Relaxed structures from a DFT study of these cases:
- the reaction Al* + en(g) → Al(en)* (en = ethylenediamine) at a top Al atom (originally bonded to 3 F and 3 O) on fluorinated α-Al2O3(0001), with 10.2 F per nm²
- the reaction Al(en)* + 3 F* → Al vacancy + AlF3(en)(g) (en = ethylenediamine) at a top Al atom (originally bonded to 3 F and 3 O) on fluorinated α-Al2O3(0001), with 10.2 F per nm²
- the reaction Al* + 3 F* → Al vacancy + AlF3(g) at a top Al atom (originally bonded to 3 F and 3 O) on fluorinated α-Al2O3(0001), with 10.2 F per nm²
- the reaction Al* + 3 F* + en(g) → Al vacancy + AlF3(en)(g) (en = ethylenediamine) at a top Al atom (originally bonded to 3 F and 3 O) on fluorinated α-Al2O3(0001), with 10.2 F per nm²
- a top Al atom (originally bonded to 3 F and 3 O) carrying 1 en (en = ethylenediamine) on fluorinated α-Al2O3(0001), with 10.2 F per nm²

They can include metastable forms and reference structures, such as a clean host or a free molecule. Learned potentials proposed many of the starting structures, and made any amorphous part.

A slab (Al56C2F28H8N2O70), relaxed in r2SCAN+rVV10 with the first 42 atoms held:
166
Lattice="12.5758 0 0 -6.2879 10.891 0 0 0 30" pbc="T T F"
F 8.126 1.446 6.001
F 3.639 3.002 6.001
F -0.848 4.56 6
F 7.23 6.113 6.001
F 2.74 7.672 6
F -1.755 9.225 6
F 6.331 10.783 6
Al 0.031 0.167 7.603
Al 8.114 1.724 7.604
Al 3.624 3.28 7.603
Al -0.867 4.836 7.604
Al 7.217 6.391 7.604
Al 2.726 7.947 7.604
Al -1.766 9.503 7.603
F 8.436 0.029 8.319
F 3.944 1.584 8.319
F -0.547 3.14 8.318
F 7.538 4.697 8.318
F 3.046 6.253 8.318
F -1.445 7.808 8.318
F 6.639 9.364 8.318
O 11.106 0.622 8.385
O 1.325 1.072 8.357
O 6.614 2.178 8.385
O 9.409 2.628 8.357
O 2.123 3.734 8.385
O 4.918 4.184 8.357
O -2.368 5.29 8.385
O 0.427 5.74 8.357
O 5.716 6.846 8.385
O -4.065 7.295 8.357
O 1.225 8.402 8.385
O 4.02 8.852 8.357
O -3.267 9.957 8.384
O -0.472 10.407 8.357
Al 5.508 1.033 9.221
Al 1.017 2.589 9.221
Al 9.102 4.145 9.221
Al 4.61 5.701 9.221
Al 0.118 7.257 9.221
Al -4.372 8.813 9.221
Al 3.712 10.369 9.221
Al 2.661 0.47 9.542
Al 10.749 2.027 9.54
Al 6.254 3.583 9.546
Al 1.768 5.139 9.543
Al -2.732 6.69 9.547
Al 5.358 8.248 9.544
Al 0.869 9.806 9.536
O 4.287 0.108 10.463
O 6.812 0.525 10.485
O 9.611 0.905 10.466
O -0.202 1.668 10.469
O 2.32 2.083 10.486
O 5.12 2.454 10.467
O 7.881 3.223 10.473
O 10.406 3.637 10.489
O 0.629 4.013 10.468
O 3.392 4.776 10.466
O 5.919 5.191 10.495
O 8.707 5.565 10.481
O -1.101 6.33 10.47
O 1.423 6.751 10.485
O 4.226 7.122 10.466
O 6.984 7.888 10.477
O -3.069 8.301 10.486
O -0.269 8.678 10.462
O 2.489 9.451 10.454
O 5.022 9.867 10.48
O -4.763 10.233 10.47
Al 0.015 0.009 11.294
Al 8.096 1.566 11.288
Al 3.608 3.124 11.298
Al -0.882 4.675 11.291
Al 7.193 6.233 11.328
Al 2.717 7.795 11.293
Al -1.781 9.342 11.274
Al 5.373 1.033 11.818
Al 0.89 2.588 11.817
Al 8.956 4.143 11.829
Al 4.481 5.697 11.836
Al -0.003 7.247 11.813
Al -4.523 8.802 11.828
Al 3.584 10.37 11.806
O 8.359 0.138 12.64
O 11.153 0.521 12.625
O 1.102 0.929 12.649
O 3.856 1.694 12.629
O 6.666 2.058 12.63
O 2.171 3.622 12.635
O -2.325 5.18 12.639
O 2.961 6.364 12.628
O 5.776 6.725 12.643
O -1.52 7.915 12.64
O 1.275 8.285 12.625
O 3.792 8.739 12.609
O -3.226 9.849 12.625
O -0.695 10.262 12.638
O 9.187 2.487 12.657
O -0.623 3.253 12.652
O 4.696 4.037 12.651
O 7.453 4.792 12.698
O 0.207 5.595 12.661
O 8.288 7.15 12.667
O 6.548 9.467 12.673
Al 0.946 9.886 13.548
Al 2.736 0.582 13.561
Al 10.815 2.126 13.57
Al 6.293 3.655 13.616
Al 1.872 5.239 13.588
Al -2.665 6.797 13.556
Al 5.383 8.333 13.628
Al 12.457 0.008 13.883
Al 7.963 1.537 13.874
Al 3.492 3.115 13.9
Al -1.001 4.675 13.881
Al 2.621 7.775 13.889
Al -1.912 9.356 13.852
Al 7.008 6.202 13.951
F 4.182 7.375 14.643
O 6.883 0.373 14.739
O 2.374 1.967 14.735
F 5.056 2.505 14.738
O 10.466 3.536 14.739
O 1.482 6.644 14.736
O -2.988 8.203 14.727
O -2.216 10.87 14.749
F 9.535 1.008 14.799
O -0.421 1.529 14.757
O 7.666 3.034 14.785
F 0.538 4.123 14.836
O 3.17 4.627 14.77
O 5.948 5.037 14.813
O -1.326 6.182 14.774
O 6.787 7.749 14.8
F -0.346 8.791 14.768
O 2.261 9.292 14.751
O 5.072 9.792 14.765
F -4.839 10.353 14.814
F 8.625 5.669 14.865
Al 0.875 2.434 15.495
Al 8.957 3.98 15.479
Al -0.02 7.108 15.454
Al -4.491 8.672 15.478
Al 3.547 10.196 15.499
Al 5.418 0.704 15.651
Al 4.483 5.162 15.869
H 6.927 2.358 16.682
F 4.361 6.46 16.894
F 4.497 3.862 16.97
F -0.093 7.554 17.048
N 6.129 1.853 17.07
F 0.882 2.621 17.122
F 8.829 4.046 17.117
F -4.245 9.033 17.072
H -0.555 9.453 17.132
F 3.369 10.524 17.101
H -2.103 9.912 17.177
N -1.151 10.284 17.192
H 5.462 2.607 17.309
H 7.455 0.526 18.021
C 6.525 1.052 18.251
C 5.398 0.069 18.493
H 4.489 0.598 18.785
H 6.697 1.689 19.119
H -0.643 10.239 19.271

A slab (Al56C2F28H8N2O70), relaxed in r2SCAN+rVV10 with the first 42 atoms held:
166
Lattice="12.5758 0 0 -6.2879 10.891 0 0 0 30" pbc="T T F"
F 8.126 1.446 6.001
F 3.639 3.002 6.001
F -0.848 4.56 6
F 7.23 6.113 6.001
F 2.74 7.672 6
F -1.755 9.225 6
F 6.331 10.783 6
Al 0.031 0.167 7.603
Al 8.114 1.724 7.604
Al 3.624 3.28 7.603
Al -0.867 4.836 7.604
Al 7.217 6.391 7.604
Al 2.726 7.947 7.604
Al -1.766 9.503 7.603
F 8.436 0.029 8.319
F 3.944 1.584 8.319
F -0.547 3.14 8.318
F 7.538 4.697 8.318
F 3.046 6.253 8.318
F -1.445 7.808 8.318
F 6.639 9.364 8.318
O 11.106 0.622 8.385
O 1.325 1.072 8.357
O 6.614 2.178 8.385
O 9.409 2.628 8.357
O 2.123 3.734 8.385
O 4.918 4.184 8.357
O -2.368 5.29 8.385
O 0.427 5.74 8.357
O 5.716 6.846 8.385
O -4.065 7.295 8.357
O 1.225 8.402 8.385
O 4.02 8.852 8.357
O -3.267 9.957 8.384
O -0.472 10.407 8.357
Al 5.508 1.033 9.221
Al 1.017 2.589 9.221
Al 9.102 4.145 9.221
Al 4.61 5.701 9.221
Al 0.118 7.257 9.221
Al -4.372 8.813 9.221
Al 3.712 10.369 9.221
Al 2.665 0.471 9.543
Al 10.745 2.024 9.544
Al 6.254 3.58 9.544
Al 1.765 5.137 9.54
Al -2.727 6.693 9.542
Al 5.358 8.25 9.541
Al 0.865 9.806 9.542
O 4.287 0.11 10.465
O 6.815 0.525 10.485
O 9.609 0.9 10.471
O -0.203 1.665 10.472
O 2.32 2.083 10.489
O 5.118 2.456 10.465
O 7.881 3.224 10.469
O 10.406 3.635 10.487
O 0.627 4.01 10.467
O 3.388 4.782 10.462
O 5.917 5.198 10.487
O 8.711 5.567 10.47
O -1.101 6.329 10.466
O 1.424 6.746 10.487
O 4.222 7.127 10.468
O 6.984 7.89 10.472
O -3.069 8.305 10.487
O -0.27 8.675 10.461
O 2.495 9.445 10.467
O 5.018 9.861 10.49
O -4.763 10.235 10.469
Al 0.017 0.011 11.296
Al 8.093 1.566 11.304
Al 3.61 3.126 11.296
Al -0.885 4.673 11.288
Al 7.203 6.232 11.296
Al 2.708 7.791 11.292
Al -1.779 9.345 11.294
Al 5.374 1.027 11.833
Al 0.892 2.581 11.822
Al 8.953 4.138 11.826
Al 4.483 5.704 11.813
Al -0.012 7.253 11.815
Al -4.501 8.812 11.819
Al 3.573 10.366 11.821
O 11.151 0.513 12.633
O 3.865 1.704 12.642
O 6.659 2.069 12.622
O 2.169 3.625 12.635
O 4.689 4.063 12.631
O -2.329 5.177 12.63
O 0.202 5.591 12.648
O 2.975 6.366 12.649
O 5.762 6.748 12.636
O -1.527 7.913 12.635
O 1.281 8.289 12.616
O -3.219 9.847 12.63
O -0.695 10.252 12.63
O 8.351 0.133 12.656
O 1.107 0.93 12.663
O 9.179 2.487 12.653
O -0.626 3.247 12.657
O 7.448 4.802 12.669
O 8.289 7.151 12.654
O 3.803 8.711 12.657
O 6.562 9.477 12.659
Al 2.777 0.569 13.597
Al 10.793 2.125 13.566
Al 6.278 3.663 13.616
Al 1.839 5.237 13.561
Al -2.65 6.8 13.563
Al 5.427 8.357 13.579
Al 0.917 9.896 13.587
Al 12.465 0.013 13.886
Al 7.905 1.534 13.902
Al 3.512 3.115 13.894
Al -1.016 4.677 13.878
Al 7.07 6.233 13.886
Al 2.575 7.78 13.881
Al -1.902 9.349 13.892
O 6.833 0.38 14.74
O 2.37 1.984 14.736
O 10.462 3.535 14.74
O 5.97 5.115 14.75
O 1.472 6.635 14.719
O -3.013 8.191 14.728
F -0.319 8.725 14.736
F 9.521 1.021 14.796
O -0.444 1.52 14.77
F 5.055 2.698 14.758
O 7.659 3.069 14.767
F 0.53 4.123 14.838
O 3.154 4.635 14.759
F 8.63 5.677 14.842
O -1.328 6.184 14.757
F 4.137 7.232 14.84
O 6.77 7.754 14.77
O 2.275 9.283 14.763
O 5.064 9.764 14.751
F -4.846 10.357 14.821
O -2.192 10.852 14.761
Al 0.853 2.441 15.47
Al 8.954 3.991 15.475
Al 4.452 5.537 15.493
Al -0.025 7.083 15.515
Al -4.504 8.669 15.495
Al 3.545 10.225 15.486
Al 5.431 0.488 15.936
H 3.211 1.692 16.624
H 6.942 2.479 16.78
F -0.708 10 16.905
N 3.997 1.302 17.136
F 1.007 2.574 17.1
F 8.814 4.07 17.11
F 4.461 5.644 17.13
F 0.019 7.12 17.144
F -4.497 8.982 17.105
F 3.413 10.567 17.087
N 6.631 1.594 17.176
H 7.473 1.041 17.33
H 3.64 0.474 17.613
H 4.54 3.257 17.656
C 4.526 2.269 18.121
C 5.936 1.828 18.462
H 5.919 0.878 18.999
H 3.897 2.335 19.01
H 6.45 2.572 19.071

A slab (Al56C2F28H8N2O70), relaxed in r2SCAN+rVV10 with the first 42 atoms held:
166
Lattice="12.5758 0 0 -6.2879 10.891 0 0 0 30" pbc="T T F"
F 8.126 1.446 6.001
F 3.639 3.002 6.001
F -0.848 4.56 6
F 7.23 6.113 6.001
F 2.74 7.672 6
F -1.755 9.225 6
F 6.331 10.783 6
Al 0.031 0.167 7.603
Al 8.114 1.724 7.604
Al 3.624 3.28 7.603
Al -0.867 4.836 7.604
Al 7.217 6.391 7.604
Al 2.726 7.947 7.604
Al -1.766 9.503 7.603
F 8.436 0.029 8.319
F 3.944 1.584 8.319
F -0.547 3.14 8.318
F 7.538 4.697 8.318
F 3.046 6.253 8.318
F -1.445 7.808 8.318
F 6.639 9.364 8.318
O 11.106 0.622 8.385
O 1.325 1.072 8.357
O 6.614 2.178 8.385
O 9.409 2.628 8.357
O 2.123 3.734 8.385
O 4.918 4.184 8.357
O -2.368 5.29 8.385
O 0.427 5.74 8.357
O 5.716 6.846 8.385
O -4.065 7.295 8.357
O 1.225 8.402 8.385
O 4.02 8.852 8.357
O -3.267 9.957 8.384
O -0.472 10.407 8.357
Al 5.508 1.033 9.221
Al 1.017 2.589 9.221
Al 9.102 4.145 9.221
Al 4.61 5.701 9.221
Al 0.118 7.257 9.221
Al -4.372 8.813 9.221
Al 3.712 10.369 9.221
Al 2.66 0.469 9.543
Al 10.746 2.024 9.541
Al 6.254 3.581 9.544
Al 1.766 5.138 9.539
Al -2.727 6.695 9.54
Al 5.36 8.251 9.545
Al 0.865 9.805 9.543
O 4.288 0.109 10.465
O 6.814 0.52 10.484
O 9.608 0.899 10.471
O -0.21 1.672 10.458
O 2.321 2.088 10.474
O 5.119 2.455 10.467
O 7.88 3.218 10.469
O 10.403 3.635 10.489
O 0.625 4.017 10.465
O 3.392 4.783 10.466
O 5.916 5.198 10.491
O 8.714 5.564 10.466
O -1.098 6.333 10.466
O 1.427 6.749 10.49
O 4.225 7.126 10.474
O 6.984 7.886 10.473
O -3.066 8.3 10.485
O -0.269 8.677 10.469
O 2.495 9.442 10.477
O 5.015 9.864 10.492
O -4.764 10.233 10.464
Al 0.019 0.018 11.301
Al 8.092 1.559 11.289
Al 3.603 3.12 11.287
Al -0.887 4.679 11.289
Al 7.209 6.232 11.299
Al 2.715 7.788 11.299
Al -1.787 9.344 11.298
Al 5.35 1.025 11.83
Al 0.883 2.594 11.807
Al 8.966 4.137 11.819
Al 4.488 5.704 11.821
Al -0.012 7.256 11.814
Al -4.51 8.81 11.832
Al 3.589 10.358 11.828
O 11.148 0.511 12.644
O 1.087 0.962 12.613
O 3.836 1.693 12.637
O 6.656 2.053 12.628
O -0.628 3.255 12.649
O 2.167 3.635 12.618
O 4.695 4.045 12.638
O 7.452 4.797 12.648
O -2.313 5.178 12.624
O 8.291 7.144 12.649
O -1.519 7.913 12.649
O 1.278 8.285 12.634
O 6.556 9.482 12.643
O -3.216 9.844 12.616
O 8.355 0.129 12.663
O 9.18 2.482 12.657
O 0.209 5.601 12.654
O 2.978 6.365 12.661
O 5.764 6.743 12.657
O 3.81 8.704 12.678
O -0.695 10.264 12.65
Al 2.678 0.56 13.614
Al 10.816 2.121 13.568
Al 6.306 3.667 13.566
Al 1.836 5.233 13.566
Al -2.651 6.788 13.567
Al 5.482 8.365 13.617
Al 0.919 9.893 13.571
Al 12.49 0.01 13.908
Al 7.955 1.546 13.881
Al 3.482 3.107 13.869
Al -1.007 4.662 13.881
Al 7.075 6.233 13.901
Al 2.599 7.783 13.89
Al -1.968 9.345 13.891
O 4.078 0 14.737
O 2.376 2.014 14.747
O 10.457 3.53 14.737
O 3.169 4.631 14.744
O 5.976 5.072 14.739
O 1.482 6.641 14.747
F -4.819 10.503 14.677
O 6.878 0.4 14.777
F 9.521 1.014 14.82
O -0.442 1.535 14.766
F 5.032 2.564 14.757
O 7.643 3.057 14.763
F 0.548 4.122 14.819
F 8.665 5.608 14.752
O -1.307 6.162 14.777
O 6.806 7.749 14.8
O -2.982 8.151 14.751
F -0.343 8.8 14.77
O 2.263 9.286 14.774
O 5.069 9.762 14.762
F 4.133 7.214 14.893
Al 0.865 2.422 15.503
Al 8.95 3.967 15.493
Al 4.467 5.515 15.492
Al -0.031 7.116 15.46
Al 3.554 10.217 15.49
Al 5.385 0.748 15.635
Al -4.374 8.191 15.88
H 6.694 2.609 16.71
F 8.261 6.868 16.902
F -4.114 9.516 16.888
F -0.075 7.582 17.049
N 5.939 2.021 17.076
F 0.889 2.672 17.123
F 8.794 3.848 17.126
F 4.475 5.463 17.135
H -0.622 9.527 17.145
H -2.163 10.051 17.146
F 3.402 10.475 17.107
N -1.189 10.378 17.194
H 5.212 2.676 17.368
H 7.365 0.78 17.981
C 6.407 1.232 18.248
C 5.354 0.168 18.493
H 4.418 0.625 18.822
H 6.559 1.869 19.118
H -0.616 10.351 19.257

A slab (Al56C2F28H8N2O70), relaxed in r2SCAN+rVV10 with the first 42 atoms held:
166
Lattice="12.5758 0 0 -6.2879 10.891 0 0 0 30" pbc="T T F"
F 8.126 1.446 6.001
F 3.639 3.002 6.001
F -0.848 4.56 6
F 7.23 6.113 6.001
F 2.74 7.672 6
F -1.755 9.225 6
F 6.331 10.783 6
Al 0.031 0.167 7.603
Al 8.114 1.724 7.604
Al 3.624 3.28 7.603
Al -0.867 4.836 7.604
Al 7.217 6.391 7.604
Al 2.726 7.947 7.604
Al -1.766 9.503 7.603
F 8.436 0.029 8.319
F 3.944 1.584 8.319
F -0.547 3.14 8.318
F 7.538 4.697 8.318
F 3.046 6.253 8.318
F -1.445 7.808 8.318
F 6.639 9.364 8.318
O 11.106 0.622 8.385
O 1.325 1.072 8.357
O 6.614 2.178 8.385
O 9.409 2.628 8.357
O 2.123 3.734 8.385
O 4.918 4.184 8.357
O -2.368 5.29 8.385
O 0.427 5.74 8.357
O 5.716 6.846 8.385
O -4.065 7.295 8.357
O 1.225 8.402 8.385
O 4.02 8.852 8.357
O -3.267 9.957 8.384
O -0.472 10.407 8.357
Al 5.508 1.033 9.221
Al 1.017 2.589 9.221
Al 9.102 4.145 9.221
Al 4.61 5.701 9.221
Al 0.118 7.257 9.221
Al -4.372 8.813 9.221
Al 3.712 10.369 9.221
Al 2.665 0.471 9.543
Al 10.743 2.024 9.545
Al 6.256 3.58 9.544
Al 1.764 5.136 9.54
Al -2.728 6.692 9.543
Al 5.359 8.25 9.541
Al 0.865 9.808 9.542
O 4.288 0.108 10.465
O 6.815 0.524 10.487
O 9.608 0.897 10.47
O -0.203 1.664 10.471
O 2.32 2.084 10.486
O 5.119 2.456 10.462
O 7.881 3.223 10.468
O 10.407 3.635 10.485
O 0.626 4.011 10.468
O 3.387 4.782 10.461
O 5.915 5.2 10.484
O 8.712 5.569 10.469
O -1.101 6.33 10.469
O 1.422 6.747 10.489
O 4.221 7.127 10.467
O 6.985 7.891 10.47
O -3.067 8.306 10.49
O -0.27 8.674 10.463
O 2.493 9.443 10.469
O 5.018 9.86 10.49
O -4.761 10.235 10.47
Al 0.016 0.011 11.294
Al 8.095 1.567 11.315
Al 3.612 3.125 11.29
Al -0.888 4.672 11.289
Al 7.202 6.231 11.296
Al 2.708 7.79 11.29
Al -1.776 9.346 11.293
Al 5.377 1.029 11.83
Al 0.889 2.579 11.821
Al 8.951 4.136 11.829
Al 4.484 5.703 11.812
Al -0.014 7.252 11.815
Al -4.501 8.815 11.819
Al 3.574 10.369 11.82
O 11.151 0.511 12.632
O 3.86 1.699 12.632
O 6.663 2.066 12.623
O 9.186 2.481 12.644
O 2.166 3.624 12.631
O 4.687 4.061 12.627
O -2.326 5.177 12.628
O 2.971 6.367 12.647
O 5.762 6.751 12.634
O 1.272 8.288 12.629
O -3.218 9.849 12.641
O -0.696 10.251 12.63
O 8.358 0.135 12.661
O 1.106 0.928 12.66
O -0.626 3.244 12.657
O 7.441 4.812 12.653
O 0.202 5.592 12.656
O 8.289 7.16 12.654
O -1.522 7.912 12.651
O 3.798 8.712 12.656
O 6.563 9.475 12.659
Al 2.778 0.573 13.598
Al 10.788 2.121 13.57
Al 6.287 3.665 13.618
Al 1.842 5.231 13.554
Al -2.662 6.795 13.567
Al 5.425 8.354 13.579
Al 0.923 9.912 13.581
Al 12.463 0.012 13.881
Al 7.905 1.544 13.93
Al 3.504 3.115 13.884
Al -1.026 4.658 13.879
Al 7.069 6.229 13.886
Al 2.582 7.782 13.879
Al -1.897 9.364 13.892
O 6.828 0.376 14.738
O 2.372 1.979 14.729
F 5.04 2.663 14.719
O 7.681 3.104 14.728
O 10.453 3.525 14.739
O 5.961 5.115 14.745
O 1.482 6.627 14.73
O -2.998 8.196 14.741
O 5.066 9.761 14.745
F 9.523 1.009 14.82
O -0.439 1.517 14.769
F 0.53 4.119 14.843
O 3.153 4.631 14.756
F 8.636 5.691 14.802
O -1.332 6.166 14.766
F 4.141 7.233 14.821
O 6.771 7.751 14.776
F -0.338 8.75 14.784
O 2.266 9.278 14.772
F -4.841 10.356 14.822
O -2.171 10.86 14.783
Al 0.861 2.433 15.471
Al 8.947 3.99 15.507
Al 4.451 5.531 15.502
Al -0.028 7.073 15.454
Al -4.503 8.667 15.484
Al 3.549 10.212 15.493
Al 5.421 0.745 15.894
F 6.3 1.906 16.801
H 2.99 0.746 16.928
F 0.984 2.567 17.105
F 8.99 4.314 17.109
F 4.381 5.734 17.125
F -0.049 7.418 17.069
F -4.424 9.022 17.09
H -0.174 9.301 17.097
F 3.458 10.422 17.117
N 3.859 1.202 17.189
H 3.649 2.195 17.224
N -0.423 10.263 17.315
H 0.426 10.691 17.686
H -2.244 9.546 18.056
C -1.46 10.233 18.38
C 4.265 0.739 18.537
H 5.031 1.426 18.898
H 3.425 0.741 19.234
H -1.051 9.864 19.321

A slab (Al56C2F28H8N2O70), relaxed in r2SCAN+rVV10 with the first 42 atoms held:
166
Lattice="12.5758 0 0 -6.2879 10.891 0 0 0 30" pbc="T T F"
F 8.126 1.446 6.001
F 3.639 3.002 6.001
F -0.848 4.56 6
F 7.23 6.113 6.001
F 2.74 7.672 6
F -1.755 9.225 6
F 6.331 10.783 6
Al 0.031 0.167 7.603
Al 8.114 1.724 7.604
Al 3.624 3.28 7.603
Al -0.867 4.836 7.604
Al 7.217 6.391 7.604
Al 2.726 7.947 7.604
Al -1.766 9.503 7.603
F 8.436 0.029 8.319
F 3.944 1.584 8.319
F -0.547 3.14 8.318
F 7.538 4.697 8.318
F 3.046 6.253 8.318
F -1.445 7.808 8.318
F 6.639 9.364 8.318
O 11.106 0.622 8.385
O 1.325 1.072 8.357
O 6.614 2.178 8.385
O 9.409 2.628 8.357
O 2.123 3.734 8.385
O 4.918 4.184 8.357
O -2.368 5.29 8.385
O 0.427 5.74 8.357
O 5.716 6.846 8.385
O -4.065 7.295 8.357
O 1.225 8.402 8.385
O 4.02 8.852 8.357
O -3.267 9.957 8.384
O -0.472 10.407 8.357
Al 5.508 1.033 9.221
Al 1.017 2.589 9.221
Al 9.102 4.145 9.221
Al 4.61 5.701 9.221
Al 0.118 7.257 9.221
Al -4.372 8.813 9.221
Al 3.712 10.369 9.221
Al 2.667 0.478 9.545
Al 10.749 2.026 9.541
Al 6.249 3.579 9.548
Al 1.769 5.133 9.546
Al -2.732 6.693 9.537
Al 5.358 8.25 9.54
Al 0.871 9.81 9.536
O 4.299 0.108 10.464
O 6.815 0.522 10.484
O 9.619 0.908 10.471
O -0.205 1.675 10.47
O 2.322 2.087 10.491
O 5.124 2.453 10.477
O 7.879 3.226 10.466
O 10.407 3.644 10.482
O 0.624 4.011 10.484
O 3.381 4.775 10.471
O 5.915 5.196 10.48
O 8.71 5.57 10.474
O -1.108 6.329 10.47
O 1.42 6.747 10.485
O 4.22 7.123 10.461
O 6.987 7.891 10.463
O -3.063 8.3 10.482
O -0.268 8.68 10.464
O 2.5 9.442 10.458
O 5.021 9.868 10.489
O -4.754 10.239 10.467
Al 0.027 0.021 11.302
Al 8.092 1.569 11.301
Al 3.606 3.114 11.333
Al -0.893 4.669 11.274
Al 7.185 6.234 11.297
Al 2.716 7.786 11.287
Al -1.781 9.351 11.272
Al 5.388 1.046 11.846
Al 8.934 4.16 11.817
Al 4.471 5.69 11.822
Al -0.002 7.244 11.799
Al -4.5 8.81 11.811
Al 3.607 10.369 11.807
Al 0.87 2.598 11.854
O 8.376 0.143 12.6
O 11.201 0.514 12.635
O 3.868 1.668 12.648
O 9.2 2.543 12.641
O 4.684 4.056 12.628
O 0.199 5.589 12.634
O 5.757 6.75 12.616
O 8.292 7.152 12.64
O -1.501 7.911 12.642
O 1.279 8.284 12.605
O 3.804 8.71 12.64
O 6.576 9.482 12.631
O -3.182 9.843 12.596
O 1.091 0.959 12.653
O 6.699 2.045 12.653
O -0.668 3.224 12.713
O 2.16 3.595 12.687
O 7.437 4.809 12.672
O -2.348 5.166 12.673
O 2.962 6.358 12.654
O -0.67 10.268 12.683
Al 2.697 0.53 13.545
Al 0.983 9.897 13.49
Al 10.73 2.036 13.588
Al 6.263 3.651 13.641
Al 1.843 5.205 13.612
Al -2.677 6.82 13.568
Al 5.437 8.373 13.57
Al -0.982 4.719 13.837
Al 8.064 1.583 13.913
Al 7.051 6.249 13.881
Al 2.602 7.784 13.88
Al -1.871 9.32 13.856
Al 6.226 10.888 13.921
Al 3.52 3.072 13.97
F 6.97 0.381 14.671
O 9.6 1.115 14.74
F 5.098 2.733 14.727
O 1.472 6.663 14.717
O 6.774 7.781 14.726
O -3.013 8.233 14.697
O 2.255 9.312 14.718
O 5.058 9.77 14.717
F -2.211 10.78 14.717
O 2.547 1.857 14.801
O 7.67 3.094 14.77
O 3.159 4.635 14.78
O 5.977 5.138 14.762
F 8.645 5.684 14.836
O -1.344 6.217 14.751
F 4.134 7.238 14.826
F -0.352 8.822 14.849
O -4.801 10.486 14.847
O -1.998 3.557 14.95
F 0.423 4.25 14.866
O -0.3 1.541 14.99
Al -0.03 7.136 15.439
Al 3.528 10.356 15.363
Al 8.908 4.02 15.482
Al 4.456 5.539 15.513
Al -4.532 8.772 15.453
Al 1.369 1.199 15.883
Al -0.661 2.985 16.146
F 1.01 2.774 16.74
F 3.49 10.458 17.033
F 8.977 4.219 17.124
F 4.408 5.749 17.139
F -0.024 7.15 17.093
F -4.42 8.599 17.085
F 1.153 0.409 17.347
H 10.425 1.208 17.411
H -1.751 4.936 17.423
H -0.159 5.223 17.424
N -0.846 4.471 17.486
N 11.202 1.845 17.616
H -0.592 1.204 17.802
C 10.922 2.63 18.848
H 9.878 2.933 18.823
C -0.75 3.848 18.837
H 0.29 3.562 18.992
H -1.038 4.559 19.612
H 11.093 2.027 19.74
